amorphous InGaZnO4, O atom (of a hydroxyl; neighbours Ga at 1.89 Å (which has 5 O), In at 2.08 Å (5 O); H at 1.013 Å; 1.01 Å from the defect) at interstitial H (charge +1; as a hydroxyl; nearest metals Ga at 2.5 Å, In at 2.6 Å, In at 2.7 Å, In at 2.9 Å and Ga at 2.9 Å) by HSE06 on r²SCAN geometries (remark: such values missed their lab check; a learned potential made the glass; includes a lasting rearrangement of the glass; the sign means little, as η is near 1) => ¹⁷O NMR quadrupolar coupling parameter C_Q 3.80 MHz, quadrupolar asymmetry parameter ηQ 0.94
amorphous Ga2O3, O atom (bonded to 3 Ga; 3.09 Å from the defect) at interstitial H (charge +1; as a hydroxyl; nearest metals Ga at 2.4 Å, Ga at 2.5 Å, Ga at 2.8 Å, Ga at 3.3 Å and Ga at 3.3 Å) by LAK on r²SCAN geometries (remark: such values missed their lab check; a learned potential made the glass; includes a lasting rearrangement of the glass) => ¹⁷O NMR quadrupolar coupling parameter C_Q 5.03 MHz
amorphous oxide with a metal composition of In:Ga:Zn = 10:1:1, O atom (bonded to 1 In, 1 Ga and 1 Zn at 1.85 to 2.06 Å), no defects, quench #4 by HSE06 on r²SCAN geometries (remark: such values missed their lab check; a learned potential made the glass) => ¹⁷O NMR quadrupolar coupling parameter C_Q 5.69 MHz
amorphous In-Ga-O with In:Ga = 3:1, O atom (bonded to 2 In and 1 Ga at 1.87 to 2.15 Å), no defects, quench #3 by r²SCAN (remark: such values missed their lab check; a learned potential made the glass) => ¹⁷O NMR quadrupolar coupling parameter C_Q 5.57 MHz, quadrupolar asymmetry parameter ηQ 0.24
amorphous In-Zn-O with In:Zn = 2:1, O atom (bonded to 3 In and 1 Zn; 3.28 Å from the defect) at an O vacancy (charge 0; the missing O was bonded to 3 In and 1 Zn; nearest metals In at 1.7 Å, Zn at 1.8 Å, In at 2.2 Å, In at 3.0 Å and In at 3.3 Å) by LAK on r²SCAN geometries (remark: such values missed their lab check; a learned potential made the glass; it may ionize in a larger cell) => ¹⁷O NMR quadrupolar coupling parameter C_Q -2.47 MHz
amorphous In-Ga-Zn oxide (In:Ga:Zn = 1:1:2), O atom (bonded to 1 In, 1 Ga and 2 Zn; 3.86 Å from the defect) at an O vacancy holding two H (charge +2; as one H on metal and a hydroxyl; the missing O was bonded to 1 In and 3 Zn; nearest metals Zn at 2.0 Å, Zn at 2.0 Å, In at 2.1 Å, Zn at 2.4 Å and Zn at 3.6 Å) by HSE06 on r²SCAN geometries (remark: such values missed their lab check; a learned potential made the glass) => ¹⁷O NMR quadrupolar coupling parameter C_Q -2.83 MHz
amorphous oxide with a metal composition of In:Ga:Zn = 3:1:2, O atom (bonded to 2 In and 1 Ga; 2.91 Å from the defect) at interstitial H (charge -1; as H on metal; nearest metals Zn at 1.8 Å, In at 1.9 Å, In at 2.8 Å, Zn at 3.1 Å and Ga at 3.3 Å) by LAK on r²SCAN geometries (remark: such values missed their lab check; a learned potential made the glass; usually not the lowest form at this charge) => ¹⁷O NMR quadrupolar coupling parameter C_Q 4.95 MHz
amorphous In-Ga-Zn oxide (In:Ga:Zn = 2:1:1), O atom (bonded to 1 In and 2 Ga at 1.82 to 2.11 Å), defect-free, quenched sample 3 by r²SCAN with semicore states (remark: such values missed their lab check; a learned potential made the glass) => ¹⁷O NMR quadrupolar coupling parameter C_Q 3.37 MHz
amorphous oxide with a metal composition of In:Ga:Zn = 2:1:2, O atom (bonded to 3 In; 3.63 Å from the defect) at an O vacancy holding two H (charge 0; as two H on metals; the missing O was bonded to 1 In, 1 Ga and 2 Zn; nearest metals Zn at 2.0 Å, Zn at 2.0 Å, Ga at 2.5 Å, In at 2.8 Å and Zn at 3.1 Å) by r²SCAN (remark: such values missed their lab check; a learned potential made the glass; includes a lasting rearrangement of the glass) => ¹⁷O NMR quadrupolar coupling parameter C_Q 4.73 MHz, quadrupolar asymmetry parameter ηQ 0.72
amorphous oxide with a metal composition of In:Ga:Zn = 3:2:1, O atom (bonded to 1 In, 1 Ga and 1 Zn at 1.84 to 2.11 Å), no defects, quench #1 by LAK on r²SCAN geometries (remark: such values missed their lab check; a learned potential made the glass) => ¹⁷O NMR quadrupolar coupling parameter C_Q 3.98 MHz
amorphous oxide with a metal composition of In:Ga:Zn = 5:1:6, O atom (bonded to 4 In; 3.70 Å from the defect) at interstitial H (charge +1; as a hydroxyl; nearest metals Zn at 2.4 Å, Zn at 2.5 Å, In at 2.5 Å, Zn at 2.5 Å and Ga at 2.6 Å) by HSE06 on r²SCAN geometries (remark: such values missed their lab check; a learned potential made the glass) => ¹⁷O NMR quadrupolar coupling parameter C_Q -2.91 MHz
amorphous In-Ga-O with In:Ga = 1:2, O atom (bonded to 1 In and 2 Ga at 1.84 to 2.07 Å), no defects, quench #1 by r²SCAN (remark: such values missed their lab check; a learned potential made the glass) => ¹⁷O NMR quadrupolar coupling parameter C_Q 5.57 MHz, quadrupolar asymmetry parameter ηQ 0.38